Relaxed structures from a DFT study of Cd on Ga's site at the Ga core of the 90° Shockley partial in GaAs (F-43m)

They can include metastable forms and reference structures, such as a clean host or a free molecule. Learned potentials proposed many of the starting structures, and made any amorphous part.

The defect in the dipole's cell (As288CdGa287, charge +2, net moment 1 μB), relaxed in r2SCAN:
576
Lattice="19.6274 -19.6999 0.0151 21.968 19.6999 -0.0305 0 0 16.0337" pbc="T T T"
As 10.981 -10.268 0.015
As 17.97 -10.249 0.007
As 24.882 -10.233 0.001
Ga 20.289 -9.434 0.005
As 20.319 -6.974 0.011
As 27.199 -6.979 0.007
Ga 8.599 -6.162 0.013
Ga 22.636 -6.151 0.008
Ga 29.503 -6.189 0.025
Ga 15.692 -6.14 0.004
As 8.518 -3.704 0.011
As 15.805 -3.677 0
As 22.753 -3.691 0.009
As 29.559 -3.735 0.017
Ga 18.17 -2.866 0.009
Ga 25.074 -2.861 -0.001
As 18.48 -0.418 0.014
Ga 7.898 0.44 0.036
Ga 20.819 0.425 -0.006
As 35.455 2.825 -0.003
As 21.131 2.87 0.006
As 14.378 3.019 0.023
Ga 23.467 3.705 -0.001
Ga 16.662 3.771 0.022
As 30.603 6.094 0.028
As 16.72 6.202 0.02
As 23.579 6.159 0.001
Ga 32.941 6.943 -0.006
Ga 12.147 7.018 0
Ga 19.015 7.002 0.008
Ga 25.911 6.967 0.002
As 12.137 9.44 -0.001
As 19.029 9.446 0.008
As 25.946 9.427 -0.004
Ga 14.437 10.225 0.035
Ga 28.272 10.241 0.006
Ga 21.327 10.268 -0.005
As 21.286 12.723 -0.012
As 28.246 12.707 -0.014
Ga 16.693 13.473 -0.008
Ga 23.589 13.542 -0.019
Ga 30.588 3.611 0.083
As 14.407 12.66 0.074
Ga 31.872 -3.01 0.216
Ga 13.887 0.643 0.314
As 32.432 -0.622 0.722
Ga 11.665 0.66 1.393
As 34.728 -0.613 1.733
As 12.242 -3.588 1.889
Ga 24.309 0.426 1.938
Ga 39.296 0.434 1.945
As 10.993 2.973 1.93
Ga 6.498 3.763 1.943
As 21.996 19.278 1.939
As 16.999 -16.815 1.997
Ga 19.304 -15.984 1.995
As 19.178 -13.532 2.002
As 26.052 -13.499 1.988
Ga 14.475 -12.749 2.01
Ga 21.482 -12.713 1.997
As 14.466 -10.265 2.007
As 21.44 -10.259 2.005
As 28.305 -10.235 2
Ga 30.615 -9.488 2.012
Ga 9.818 -9.421 2.026
Ga 16.8 -9.434 2.013
Ga 23.74 -9.429 2.007
As 30.604 -7.066 2.015
As 16.833 -6.962 2.021
As 23.764 -6.977 2.011
As 9.832 -6.931 2.011
Ga 19.171 -6.152 2.016
Ga 26.067 -6.166 2.007
Ga 12.176 -6.079 1.96
As 5.024 -3.686 2.008
As 19.29 -3.689 2.024
As 26.157 -3.712 2.005
Ga 35.106 -3.032 2.006
Ga 21.63 -2.858 2.009
Ga 28.463 -2.929 2.017
Ga 7.345 -2.836 2.039
Ga 14.679 -2.821 2
As 28.781 -0.474 1.952
As 21.946 -0.409 1.992
Ga 4.633 0.425 2.017
As 4.252 2.872 1.983
As 17.718 2.876 2.025
As 24.63 2.87 1.992
Ga 34.162 3.567 2.002
Ga 20.026 3.704 2.018
Ga 27.006 3.664 1.999
Ga 13.235 3.863 1.99
As 27.086 6.131 2
As 34.106 6.065 1.989
As 20.13 6.158 2.012
As 13.282 6.271 2.018
Ga 29.436 6.928 2.038
Ga 8.699 7.042 1.962
Ga 15.59 7.008 2.023
Ga 22.439 6.987 2.007
As 15.588 9.438 2.034
As 22.473 9.444 2.002
As 29.462 9.415 2.01
Ga 17.88 10.253 2.012
Ga 24.788 10.263 1.998
As 17.837 12.697 2.007
As 24.761 12.725 1.988
Ga 20.123 13.529 1.993
Ga 27.079 13.55 1.99
As 20.013 15.982 1.976
Ga 22.294 16.818 1.965
Ga 32.891 -6.291 2.12
As 7.027 -0.371 2.14
As 15.174 -0.402 2.103
Ga 17.478 0.423 2.063
As 31.711 2.767 2.136
As 32.853 -3.862 2.242
Ga 31.029 0.396 2.452
As 11.68 -0.369 3.684
Ga 11.141 -2.789 3.932
As 38.09 -0.427 3.89
Ga 27.632 0.404 3.906
Ga 35.702 0.416 3.867
Ga 9.884 3.85 3.937
As 20.449 -16.823 4.002
Ga 22.734 -15.985 4
As 15.682 -13.541 4.009
As 22.621 -13.539 4.005
Ga 18.004 -12.716 4.006
Ga 24.907 -12.713 4.003
As 10.985 -10.283 4.021
As 17.97 -10.256 4.013
As 24.864 -10.269 4.01
Ga 27.154 -9.46 4.006
Ga 13.305 -9.404 4.007
Ga 20.289 -9.439 4.011
As 20.32 -6.98 4.016
As 27.153 -7.032 4.013
As 13.324 -6.913 3.994
Ga 29.463 -6.324 4.018
Ga 22.633 -6.151 4.013
Ga 8.667 -6.055 4.015
Ga 15.678 -6.118 4.029
As 29.454 -3.912 4.005
As 36.24 -3.762 4.028
As 22.745 -3.695 4.013
As 15.771 -3.647 4.048
As 8.685 -3.543 4.006
Ga 3.787 -2.892 4
Ga 18.154 -2.851 4.032
Ga 25.062 -2.873 4.006
As 3.449 -0.434 3.969
As 25.327 -0.421 3.982
Ga 1.128 0.424 3.967
Ga 20.859 0.423 4.036
As 28.145 2.824 4.026
As 14.287 2.891 3.977
As 21.152 2.871 4.016
As 35.428 2.857 3.988
As 7.61 3.021 3.976
Ga 16.593 3.7 4.021
Ga 23.486 3.702 4.003
Ga 37.767 3.7 3.967
As 16.685 6.151 4.025
As 23.595 6.161 4.005
As 9.852 6.268 3.957
Ga 32.944 6.926 4.003
Ga 12.146 7.045 4.018
Ga 18.988 6.969 4.014
Ga 25.926 6.978 4.002
As 19.014 9.419 4.011
As 25.967 9.447 3.998
As 12.132 9.465 4.019
Ga 14.444 10.21 4.045
Ga 21.313 10.251 4.006
Ga 28.299 10.278 4.005
As 21.274 12.706 3.997
As 28.3 12.763 3.99
Ga 16.692 13.489 4.019
Ga 23.575 13.526 3.989
As 23.459 15.982 3.974
Ga 18.856 16.821 3.971
As 18.504 -0.407 4.098
Ga 14.023 0.433 4.09
Ga 30.57 3.603 4.131
As 30.597 6.087 4.07
As 14.424 12.636 4.083
Ga 31.664 -3.038 4.246
Ga 8.017 0.631 4.16
As 31.146 -0.636 4.773
Ga 10.395 0.647 5.463
As 28.842 -0.621 5.764
As 34.785 -0.478 5.917
Ga 39.249 0.421 5.908
As 10.947 2.98 5.931
As 21.972 19.28 5.929
As 16.971 -16.823 6.006
Ga 19.283 -15.992 6.008
As 19.165 -13.538 6.015
As 26.05 -13.499 6.016
Ga 14.513 -12.705 6.017
Ga 21.471 -12.72 6.015
As 21.431 -10.265 6.018
As 14.484 -10.235 6.011
As 28.307 -10.238 6.009
Ga 30.609 -9.464 6.038
Ga 9.818 -9.426 6.022
Ga 16.815 -9.424 6.018
Ga 23.73 -9.439 6.013
As 16.847 -6.962 6.022
As 23.75 -6.99 6.019
As 30.602 -7.039 6.044
As 9.828 -6.936 6.015
Ga 19.181 -6.152 6.023
Ga 26.053 -6.196 6.019
Ga 12.166 -6.074 6.012
As 26.118 -3.752 6.018
As 4.999 -3.714 5.998
As 19.3 -3.694 6.028
As 12.217 -3.578 6.011
Ga 28.419 -3.023 5.99
Ga 7.314 -2.867 5.981
Ga 21.638 -2.863 6.022
Ga 35.082 -2.94 6.015
As 6.806 -0.433 5.975
As 21.956 -0.415 6.04
Ga 4.495 0.43 5.977
Ga 24.284 0.437 6.01
As 4.245 2.882 5.987
As 17.695 2.869 6.028
As 24.612 2.879 6.017
Ga 13.258 3.747 5.992
Ga 20.016 3.692 6.016
Ga 26.972 3.691 6.004
Ga 34.244 3.684 6.032
Ga 6.503 3.763 6.018
As 20.124 6.149 6.016
As 34.161 6.145 6.007
As 13.261 6.187 6.006
As 27.075 6.15 6.014
Ga 8.703 7.031 5.973
Ga 15.564 6.977 6.029
Ga 22.437 6.975 6.008
Ga 29.42 6.956 6.046
As 15.577 9.414 6.046
As 22.469 9.432 6.007
As 29.456 9.431 6.016
Ga 17.873 10.228 6.015
Ga 24.785 10.248 6.002
As 17.84 12.672 6.01
As 24.751 12.708 5.992
Ga 20.118 13.529 5.998
Ga 27.067 13.526 5.988
As 20.005 15.986 5.98
Ga 22.286 16.82 5.974
Ga 32.9 -6.28 6.096
Ga 14.626 -2.789 6.069
Ga 17.308 0.428 6.091
As 31.914 2.822 6.149
As 32.868 -3.849 6.173
As 14.903 -0.334 6.222
Ga 32.556 0.442 6.455
As 10.14 -0.416 7.681
Ga 10.811 -2.814 7.92
As 25.491 -0.421 7.947
Ga 27.889 0.417 7.901
Ga 35.939 0.39 7.875
Ga 9.849 3.818 7.936
As 20.45 -16.825 8.01
Ga 22.742 -15.995 8.019
As 15.686 -13.533 8.023
As 22.632 -13.539 8.016
Ga 18.006 -12.71 8.024
Ga 24.91 -12.674 8.014
As 10.981 -10.268 8.033
As 17.97 -10.249 8.026
As 24.88 -10.232 8.017
Ga 13.308 -9.418 8.02
Ga 20.289 -9.434 8.025
Ga 27.18 -9.426 8.015
As 20.319 -6.975 8.031
As 27.199 -6.981 8.024
As 13.341 -6.936 8.006
Ga 8.595 -6.166 8.014
Ga 22.636 -6.151 8.026
Ga 29.502 -6.19 8.041
Ga 15.691 -6.139 8.029
As 36.231 -3.789 8.002
As 8.508 -3.711 7.996
As 15.801 -3.676 8.037
As 22.753 -3.691 8.028
As 29.56 -3.735 8.033
Ga 3.802 -2.887 8.008
Ga 18.167 -2.867 8.037
Ga 25.074 -2.861 8.018
As 3.457 -0.428 8.009
As 38.239 -0.435 7.953
Ga 1.111 0.416 7.986
Ga 7.85 0.401 7.979
Ga 20.814 0.423 8.026
As 35.455 2.824 8.015
As 7.631 2.877 7.987
As 21.129 2.868 8.027
As 28.183 2.853 7.985
As 14.363 3.008 8.028
Ga 23.466 3.703 8.019
Ga 37.767 3.71 7.997
Ga 16.65 3.762 8.03
As 30.603 6.094 8.044
As 9.838 6.239 7.972
As 16.712 6.194 8.032
As 23.577 6.156 8.019
Ga 32.942 6.943 8.012
Ga 12.14 7.008 8.002
Ga 19.009 6.995 8.021
Ga 25.909 6.964 8.018
As 12.134 9.432 8.011
As 19.024 9.44 8.023
As 25.943 9.424 8.012
Ga 14.433 10.22 8.049
Ga 28.27 10.237 8.02
Ga 21.321 10.262 8.01
As 21.278 12.716 8.003
As 28.242 12.701 8
Ga 16.691 13.471 8.008
Ga 23.58 13.533 7.995
As 23.468 15.99 7.979
Ga 18.854 16.801 7.99
As 18.473 -0.419 8.06
Ga 30.589 3.611 8.1
As 14.405 12.656 8.089
Ga 31.873 -3.01 8.233
Ga 13.877 0.631 8.303
As 32.435 -0.622 8.739
Ga 11.598 0.708 9.265
As 34.73 -0.614 9.751
As 12.194 -3.545 9.915
As 10.986 3.004 9.91
As 16.998 -16.817 10.018
Ga 19.303 -15.987 10.02
As 19.18 -13.535 10.023
As 26.053 -13.503 10
Ga 14.474 -12.749 10.028
Ga 21.484 -12.715 10.021
As 14.466 -10.265 10.026
As 21.442 -10.261 10.024
As 28.309 -10.244 10.016
Ga 30.616 -9.489 10.025
Ga 9.815 -9.416 10.04
Ga 16.8 -9.435 10.033
Ga 23.741 -9.431 10.025
As 30.605 -7.067 10.03
As 16.833 -6.964 10.043
As 23.766 -6.979 10.028
As 9.82 -6.924 10.024
Ga 19.171 -6.154 10.036
Ga 26.069 -6.169 10.025
Ga 12.157 -6.051 9.978
As 4.988 -3.728 10.02
As 19.29 -3.692 10.046
As 26.159 -3.714 10.022
Ga 35.108 -3.032 10.023
Ga 7.295 -2.881 9.999
Ga 21.631 -2.86 10.029
Ga 28.464 -2.93 10.033
Ga 14.641 -2.822 10.025
As 6.925 -0.463 9.992
As 28.783 -0.474 9.968
As 21.948 -0.412 10.016
Ga 4.605 0.405 10.01
Ga 24.31 0.426 9.957
Ga 39.297 0.432 9.972
As 4.27 2.863 10
As 17.699 2.872 10.041
As 24.629 2.869 10.011
Ga 34.162 3.567 10.021
Ga 20.013 3.698 10.035
Ga 27.006 3.663 10.016
Ga 6.524 3.758 9.984
Ga 13.229 3.876 9.987
As 27.085 6.13 10.017
As 34.105 6.066 10.007
As 20.121 6.151 10.028
As 13.282 6.281 10.026
Ga 8.703 7.029 9.979
Ga 15.59 7.01 10.035
Ga 22.431 6.978 10.023
As 15.589 9.44 10.048
As 22.464 9.434 10.018
As 29.46 9.414 10.025
Ga 24.778 10.248 10.014
Ga 17.88 10.252 10.028
As 17.837 12.697 10.024
As 24.743 12.705 10.004
Ga 20.122 13.528 10.01
Ga 27.057 13.519 10.006
As 20.013 15.981 9.994
Ga 22.293 16.816 9.986
As 21.996 19.276 9.975
Ga 32.891 -6.291 10.136
As 15.096 -0.397 10.143
Ga 17.426 0.423 10.096
Ga 29.435 6.928 10.054
As 31.711 2.768 10.153
As 32.854 -3.863 10.258
Ga 31.031 0.396 10.469
As 11.377 -0.314 11.695
As 38.094 -0.426 11.915
Ga 27.635 0.404 11.922
Ga 35.705 0.416 11.887
Ga 9.886 3.862 11.927
As 20.462 -16.827 12.021
Ga 22.753 -16.001 12.019
As 15.683 -13.543 12.026
As 22.631 -13.549 12.023
Ga 18.006 -12.719 12.025
Ga 24.915 -12.715 12.019
As 10.981 -10.277 12.038
As 17.972 -10.259 12.03
As 24.868 -10.272 12.026
Ga 27.158 -9.466 12.022
Ga 13.3 -9.399 12.021
Ga 20.291 -9.441 12.029
As 20.323 -6.983 12.033
As 27.155 -7.036 12.029
As 13.316 -6.905 12.004
Ga 29.465 -6.326 12.034
Ga 22.636 -6.154 12.03
Ga 8.646 -6.059 12.028
Ga 15.672 -6.116 12.046
As 29.456 -3.913 12.022
As 36.243 -3.759 12.046
As 22.75 -3.698 12.029
As 8.62 -3.56 12.014
Ga 3.792 -2.896 12.02
Ga 18.145 -2.853 12.048
Ga 25.065 -2.875 12.022
Ga 11.047 -2.781 11.961
As 3.483 -0.436 12.006
As 25.332 -0.422 11.998
Ga 1.157 0.42 11.998
Cd 8.267 0.486 11.981
As 28.146 2.824 12.043
As 14.256 2.915 11.993
As 21.144 2.869 12.031
As 35.428 2.857 12.006
As 7.661 3.017 11.985
Ga 16.581 3.699 12.037
Ga 23.481 3.698 12.019
Ga 37.767 3.699 11.986
As 16.678 6.152 12.04
As 23.59 6.157 12.021
As 9.879 6.279 11.977
Ga 32.942 6.93 12.02
Ga 18.984 6.967 12.031
Ga 25.922 6.973 12.019
Ga 12.161 7.066 12.029
As 19.012 9.418 12.028
As 25.961 9.44 12.015
As 12.14 9.482 12.034
Ga 21.31 10.249 12.023
Ga 28.292 10.268 12.022
As 21.272 12.705 12.014
As 28.287 12.748 12.005
Ga 16.696 13.494 12.036
Ga 23.573 13.524 12.007
As 23.461 15.98 11.993
Ga 18.86 16.822 11.99
As 15.759 -3.645 12.062
As 18.483 -0.407 12.114
Ga 20.845 0.422 12.051
Ga 13.908 0.469 12.098
Ga 30.57 3.604 12.148
As 30.596 6.088 12.087
Ga 14.452 10.219 12.061
As 14.429 12.642 12.099
Ga 31.665 -3.038 12.262
As 31.147 -0.636 12.79
As 28.843 -0.622 13.781
Ga 10.82 0.69 13.821
As 34.782 -0.478 13.934
Ga 39.264 0.423 13.931
As 16.976 -16.823 14.023
Ga 19.29 -15.995 14.022
As 19.17 -13.541 14.031
As 26.06 -13.499 14.033
Ga 14.512 -12.706 14.03
Ga 21.477 -12.724 14.028
As 21.433 -10.268 14.034
As 14.484 -10.236 14.022
As 28.313 -10.24 14.027
Ga 9.814 -9.42 14.041
Ga 16.815 -9.426 14.032
Ga 23.733 -9.442 14.029
As 16.847 -6.964 14.033
As 23.752 -6.993 14.036
As 9.817 -6.929 14.033
Ga 19.182 -6.153 14.037
Ga 26.055 -6.197 14.034
Ga 12.157 -6.075 14.023
As 26.12 -3.753 14.034
As 5.002 -3.721 14.02
As 19.301 -3.696 14.038
As 12.197 -3.577 14.009
Ga 28.42 -3.025 14.007
Ga 7.31 -2.867 14.038
Ga 21.64 -2.865 14.035
Ga 35.082 -2.939 14.032
As 21.959 -0.417 14.046
Ga 4.628 0.407 13.986
Ga 24.286 0.437 14.022
As 4.284 2.865 13.998
As 17.684 2.87 14.044
As 24.612 2.878 14.031
As 10.974 3.072 13.976
Ga 20.01 3.691 14.031
Ga 26.972 3.691 14.021
Ga 34.242 3.685 14.049
Ga 6.537 3.763 13.995
Ga 13.297 3.801 14.032
As 20.121 6.149 14.033
As 27.074 6.15 14.031
As 34.159 6.146 14.022
As 13.275 6.228 14.029
Ga 8.712 7.028 13.989
Ga 15.581 6.994 14.05
Ga 22.435 6.974 14.025
As 22.468 9.431 14.024
As 29.453 9.431 14.035
Ga 17.881 10.236 14.033
Ga 24.783 10.246 14.019
As 17.845 12.678 14.028
As 24.75 12.706 14.01
Ga 20.123 13.533 14.016
Ga 27.065 13.523 14.005
As 20.013 15.99 13.999
Ga 22.296 16.823 13.994
As 21.993 19.282 13.957
Ga 30.613 -9.462 14.056
As 30.604 -7.037 14.062
Ga 32.901 -6.279 14.114
Ga 14.606 -2.784 14.077
As 6.953 -0.439 14.054
Ga 17.274 0.432 14.096
Ga 29.419 6.956 14.064
As 15.585 9.428 14.064
As 32.868 -3.848 14.19
As 14.841 -0.32 14.221
As 31.913 2.822 14.166
Ga 32.554 0.443 14.471
As 10.196 -0.446 15.852
Ga 27.888 0.416 15.917
Ga 35.938 0.391 15.889
As 20.461 -16.825 16.022
Ga 22.754 -16 16.012
As 15.686 -13.532 16.037
As 22.637 -13.543 16.028
Ga 18.006 -12.71 16.037
Ga 24.913 -12.675 16.024
Ga 13.31 -9.424 16.03
Ga 27.181 -9.423 16.029
As 13.344 -6.945 16.01
As 36.232 -3.787 16.02
Ga 3.821 -2.873 16.026
Ga 10.84 -2.865 15.959
As 3.527 -0.412 16.018
As 25.49 -0.421 15.962
As 38.236 -0.435 15.965
Ga 1.158 0.419 16.004
As 7.646 2.901 16.002
As 28.182 2.853 16.001
Ga 37.767 3.711 16.011
Ga 9.868 3.834 16.014
As 9.846 6.252 15.999
As 23.484 16 16
Ga 18.855 16.802 16.006
